Calculated properties

amorphous Si3N4, one Ar atom, at one cell's bottleneck, in a ring of 6 Si and 6 N atoms, centred 1.08 Å from the nearest atom of the undisturbed glass, closest contact Ar to Si 2.13 Å, at the transition state
functional: r²SCAN+rVV10
remark: a learned potential made the glass; bonds of the glass change
harmonic wavenumber of the guest with the glass held still (highest mode): 420 cm-1
harmonic wavenumber of the guest with the glass held still (2nd highest mode): 250 cm-1

amorphous multicomponent oxide with In, Ga and Zn cations in a mole ratio of 1:2:1, O atom (bonded to 2 In and 2 Zn; 3.22 Å from the defect) at an O vacancy holding two H (charge +2; as one H on metal and a hydroxyl; the missing O was bonded to 1 In, 2 Ga and 1 Zn; nearest metals Zn at 1.8 Å, In at 2.0 Å, Ga at 2.4 Å, Ga at 2.8 Å and Ga at 3.2 Å)
functional: LAK on r²SCAN geometries
remark: such values missed their lab check; a learned potential made the glass; includes a lasting rearrangement of the glass; the sign means little, as η is near 1
quadrupole coupling C_Q of ¹⁷O: -2.17 MHz

gas-phase ion-pair formation e⁻ + Mo(NtBu)2H → Mo(NtBu)2⁺ + H⁻ + e⁻
functional: PBE0-D3(BJ)//ωB97X-D3(BJ)
remark: not checked against measurements
thermochemical threshold energy at 0 K: 8.58 eV

bare Si(100), with buckled dimers (p(2×2)), Cl atom (in ClSi; bonded to Si) of reacted SiCl2 (split into ClSi (on Si) and Cl (on Si)), coverage 0.85 per nm²
functional: r²SCAN ΔSCF on r²SCAN+rVV10 geometries
remark: not checked against measurements; other products may be lower
core-level Cl 2p3/2 binding-energy shift (relative to Cl bonded to Si in gaseous SiCl2): -1.78 eV
initial-state part of the Cl 2p3/2 shift (relative to Cl bonded to Si in gaseous SiCl2): 0.44 eV
final-state (screening) part of the Cl 2p3/2 shift (relative to Cl bonded to Si in gaseous SiCl2): -2.22 eV